Calculated properties

Compound, Symmetry, System, Functional, Remark, Result
Ru₇Ti, Fm3̄m, -, r2SCAN+rVV10, doubtful, average DOS within approximately ±0.2 eV of the Fermi level 1.038 states/eV per atom
AlPt₄Ti, Cmmm, -, DFT-PBEsol, -, average DOS within approximately ±0.2 eV of the Fermi level 0.441 states/eV per atom; G_Hill 69.32 GPa; Hill-averaged Young's modulus 188.8 GPa; Poisson's ratio from the Hill-averaged bulk and shear moduli 0.362; polycrystalline longitudinal sound velocity 4.473 km/s; isotropic aggregate V_S 2.082 km/s
RuLa₂Se, P4/mmm, -, DFT-HSE06, -, average DOS within approximately ±0.2 eV of the Fermi level 0.308 states/eV per atom; G_Hill 31.19 GPa; Hill-averaged Young's modulus 81.37 GPa; stiffness matrix element C11 90.78 GPa; stiffness matrix element C12 69.84 GPa; stiffness matrix element C13 33.93 GPa
ZnLiCsF₆, P312, +3% shear strain between [11-20] and [1-100], MGGAC, -, average DOS within approximately ±0.2 eV of the Fermi level 1.123 states/eV per atom
Al₃Ru, Pmmn, on the lattice of AgAl3, OFR2, -, average DOS within approximately ±0.2 eV of the Fermi level 0.629 states/eV per atom
InZnAuBa, R3m, -, vdW-DF3-opt2, -, average DOS within approximately ±0.2 eV of the Fermi level 0.752 states/eV per atom; mean carrier speed at the Fermi energy 3.940 10⁵ m/s
Ni₅Nb, F4̄3m, at 6 GPa, r2SCAN+rVV10, -, average DOS within approximately ±0.2 eV of the Fermi level 0.696 states/eV per atom
Al₂NiNb, Pmmn, -, DFT-r2SCAN, -, average DOS within approximately ±0.2 eV of the Fermi level 0.542 states/eV per atom
NiSrP, P6̄m2, on the lattice of SrPtP, DFT-r2SCAN, -, average DOS within approximately ±0.2 eV of the Fermi level 0.711 states/eV per atom; mean carrier speed at the Fermi energy 3.863 10⁵ m/s; spin polarization ratio near the Fermi energy -31.49 %
RuMo, Pm3̄m, on the lattice of VRu, MS0, -, average DOS within approximately ±0.2 eV of the Fermi level 1.625 states/eV per atom; mean carrier speed at the Fermi energy 4.268 10⁵ m/s
MgBa₃N, Pm3̄m, -, DFT-HSE06, -, average DOS within approximately ±0.2 eV of the Fermi level 0.745 states/eV per atom; G_Hill 18.09 GPa; Hill-averaged Young's modulus 44.61 GPa; stiffness matrix element C11 50.86 GPa; stiffness matrix element C12 16.31 GPa; stiffness matrix element C44 18.66 GPa
Zr2TiN3, Immm, -, DFT-r2SCAN, -, average DOS within approximately ±0.2 eV of the Fermi level 0.397 states/eV per atom; directionally averaged bare plasma frequency 7.544 eV; directionally averaged resistivity–mean free path product 7.057 10⁻¹⁶ Ω m²
Al₂Ir₅La, I4/mmm, -, optB88-vdW, -, average DOS within approximately ±0.2 eV of the Fermi level 0.542 states/eV per atom
Pd5Ag3, Cmmm, +1.6% uniaxial strain along [010], DFT-r2SCAN, -, "average DOS within approximately ±0.2 eV of the Fermi level 0.721 states/eV per atom; ΔE vs. the undeformed cell 0.850 meV atom⁻¹; uniaxial stress (+ tensile, − compressive) 1.319 GPa"
AuNi₄, R3̄m, at 4 GPa, DFT (LDA), -, average DOS within approximately ±0.2 eV of the Fermi level 1.618 states/eV per atom; spin polarization ratio near the Fermi energy -75.41 %; largest local magnetic moment (spin contribution) 0.624 Bohr magnetons
Al₂C, P3̄m1, -, optB86b-vdW, -, average DOS within approximately ±0.2 eV of the Fermi level 0.320 states/eV per atom
CuAg₂Co, P4/mmm, -, optPBE-vdW, -, average DOS within approximately ±0.2 eV of the Fermi level 0.838 states/eV per atom; mean carrier speed at the Fermi energy 3.258 10⁵ m/s; spin polarization ratio near the Fermi energy -63.49 %; largest local magnetic moment (spin contribution) 1.767 Bohr magnetons
Zr5Hg, P4/mmm, -, DFT-PBEsol, -, average DOS within approximately ±0.2 eV of the Fermi level 1.083 states/eV per atom; G_Hill 36.04 GPa; Hill-averaged Young's modulus 96.71 GPa; stiffness matrix element C11 156.7 GPa; stiffness matrix element C12 55.68 GPa; stiffness matrix element C13 88.71 GPa
Zr3MoIr2, Cmmm, -, DFT (LDA), -, average DOS within approximately ±0.2 eV of the Fermi level 0.480 states/eV per atom
Cu₅Ag, P4/mmm, at 20 GPa, HISS, -, average DOS within approximately ±0.2 eV of the Fermi level 0.200 states/eV per atom
HfIn, P21/m, on the lattice of NbIn, rMS-RPBEl, -, average DOS within approximately ±0.2 eV of the Fermi level 0.791 states/eV per atom; mean carrier speed at the Fermi energy 3.514 10⁵ m/s
InAgPdPt, Pmmm, -, LDA+SOC, -, average DOS within approximately ±0.2 eV of the Fermi level 0.228 states/eV per atom; mean carrier speed at the Fermi energy 5.627 10⁵ m/s
W₂Si₃C₅, P3m1, -, DFT-HSE06, -, average DOS within approximately ±0.2 eV of the Fermi level 0.268 states/eV per atom
SnAlS₂, R3̄m, -, DFT-r2SCAN, -, average DOS within approximately ±0.2 eV of the Fermi level 0.161 states/eV per atom; mean carrier speed at the Fermi energy 9.424 10⁵ m/s; directionally averaged bare plasma frequency 4.486 eV; in-plane Drude plasma frequency 5.072 eV; ω_p ∥ c 2.988 eV; directionally averaged resistivity–mean free path product 25.16 10⁻¹⁶ Ω m²
SnAgLi₂, Fm3̄m, -, DFT-r2SCAN, -, average DOS within approximately ±0.2 eV of the Fermi level 0.277 states/eV per atom; mean carrier speed at the Fermi energy 10.96 10⁵ m/s; directionally averaged bare plasma frequency 7.154 eV; directionally averaged resistivity–mean free path product 10.54 10⁻¹⁶ Ω m²
NiAuY, Imma, -, DFT-r2SCAN, -, average DOS within approximately ±0.2 eV of the Fermi level 0.585 states/eV per atom; directionally averaged bare plasma frequency 3.929 eV; directionally averaged resistivity–mean free path product 14.31 10⁻¹⁶ Ω m²
CuRu₄Ta₃, Pmmm, -, rev-vdW-DF2, -, average DOS within approximately ±0.2 eV of the Fermi level 0.340 states/eV per atom
WLuSr₂O₆, C2/m, +2.25% shear strain between [100] and [010], DFT-r2SCAN, -, average DOS within approximately ±0.2 eV of the Fermi level 0.354 states/eV per atom; ΔE vs. the undeformed cell 0.983 meV atom⁻¹; shear stress τ 1.089 GPa
VP₂, P6/mmm, -, HSE12s, -, average DOS within approximately ±0.2 eV of the Fermi level 0.436 states/eV per atom; mean carrier speed at the Fermi energy 6.465 10⁵ m/s
WTi₄, I4/m, -, DFT-r2SCAN, -, average DOS within approximately ±0.2 eV of the Fermi level 1.520 states/eV per atom
ordered SrRu₂GeAs₀.₅P₀.₅, Amm2, -1% biaxial strain in the (100) plane, AM05, -, average DOS within approximately ±0.2 eV of the Fermi level 0.446 states/eV per atom; ΔE vs. the undeformed cell 2.525 meV atom⁻¹; mean in-plane normal stress in the tension-positive convention -2.195 GPa
Ga₂Ta₃HfN₂, P3m1, -, optPBE-vdW, -, average DOS within approximately ±0.2 eV of the Fermi level 0.387 states/eV per atom